Within the RPA on a second structure type (on r2SCAN's orbitals), fcc scandium dihydride is found to have a relative energy of the rutile form by the RPA of 263 meV per atom and an absolute RPA energy difference from the rutile form of 263 meV per atom.